DFT results

[r2SCAN+SOC] orthorhombic ZrRuIn(001) [Cmcm, No. 63], 11.0 Å thick film: vacuum work function = 3.95 eV
[GGA-PBEsol] tetragonal Ti2Sn(001) [I4/mmm, No. 139], 13.5 Å thick film: vacuum work function = 3.69 eV